CTiV [P3m1], 1 + 1 superlattice; RPA@r2SCAN (remark: doubtful: it includes the strain energy of another functional's geometry); formation energy: -0.53 eV/atom
intermetallic NaMgLa2 [Pmm2, no. 25]; r2SCAN+SOC; formation energy: 0.10 eV/atom
intermetallic V2Ag3Au5 [Amm2, no. 38]; DFT-PBEsol (remark: doubtful); formation energy: 0.04 eV/atom
BaSrTe2 [P4/mmm]; PET-MAD-S 1.6 (machine-learned potential); formation energy: -2.10 eV/atom
yttrium scandium gallium nitride Y3Sc2GaN6 [P4/mmm, no. 123]; DFT-HSE06; formation energy: -1.48 eV/atom
intermetallic TaNbMoRh [F-43m, no. 216]; DFT-HSE06 (remark: doubtful: it includes the strain energy of another functional's geometry); formation energy: -0.35 eV/atom
InPbI2Br [Cm, no. 8]; DFT (LDA); formation energy: -0.90 eV/atom
scandium lead tantalum oxide ScPb2TaO6 [Amm2, no. 38]; DFT-PBEsol; formation energy: -2.44 eV/atom
strontium bismuth niobium oxide Sr2BiNbO6 [C2/m, no. 12]; r2SCAN+rVV10; formation energy: -2.74 eV/atom
BaSrCa2Zn2Te6 [Amm2, no. 38]; DFT (LDA); formation energy: -1.28 eV/atom
Sc4Ti2MgZnN2 [I4/mmm, no. 139]; r2SCAN+D3(BJ); formation energy: -0.97 eV/atom
beryllium cadmium sulfide BeCd3S4 [P-43m, no. 215]; SevenNet-0 (machine-learned potential); formation energy: -0.69 eV/atom
ScPO4 [P21/c, no. 14]; DFT-r2SCAN; formation energy: -2.72 eV/atom
Nb10GaGe [C2/m]; PET-MAD-S 1.6 (machine-learned potential); formation energy: -0.16 eV/atom
CdGaSbSe [R3m, no. 160]; SevenNet-l3i5 (machine-learned potential); formation energy: -0.39 eV/atom
In3P2Sb [I-4m2, no. 119]; r2SCAN+rVV10; formation energy: -0.25 eV/atom
calcium ruthenium zinc boride CaRu2Zn2B [P4/mmm, no. 123]; DFT-HSE06; formation energy: -0.27 eV/atom
barium strontium ruthenium selenide Ba2SrRuSe6 [I4/m, no. 87]; DFT (LDA) (remark: doubtful: it includes the strain energy of another functional's geometry); formation energy: -1.21 eV/atom
zirconium telluride Zr3Te [P4/mmm, no. 123]; DFT-HSE06 (remark: doubtful: it includes the strain energy of another functional's geometry); formation energy: 0.25 eV/atom
lead zinc selenide PbZnSe2 [P63mc, no. 186]; DFT-PBEsol; formation energy: -0.43 eV/atom
Ga8P3As4Sb [Pm]; DFT-HSE06; formation energy: -0.43 eV/atom
intermetallic HfPtZnCu [I-4m2, no. 119]; DFT-PBEsol; formation energy: -0.49 eV/atom
intermetallic Ta2BeCo3 [R-3m, no. 166]; DFT-r2SCAN; formation energy: -0.17 eV/atom
hafnium zirconium tantalum nitride HfZr4TaN6 [P3m1, no. 156]; DFT-HSE06 (remark: doubtful: it includes the strain energy of another functional's geometry); formation energy: -1.68 eV/atom
niobium silicide NbSi [Pnma, no. 62]; PET-OMAD-S (machine-learned potential); formation energy: -0.69 eV/atom
intermetallic CoNiCuAl3 [Amm2, no. 38]; MACE-MPA-0 (machine-learned potential); formation energy: -0.34 eV/atom
intermetallic ZrCuPdAl [F-43m, no. 216]; DFT (LDA); formation energy: -0.63 eV/atom
Pb2TeCl2 [P-3m1]; WC; formation energy: -0.81 eV/atom
Hf3ZrS5Te3 [P3m1, no. 156]; BEEF-vdW; formation energy: -1.32 eV/atom
Sn2SiGe2 [Cm, no. 8]; DFT-HSE06; formation energy: 0.09 eV/atom
Ca2CdSO6 [R-3]; DFT (LDA); formation energy: -2.19 eV/atom
cesium silver oxide CsAgO2 [C2/c, no. 15]; DFT-r2SCAN; formation energy: -0.76 eV/atom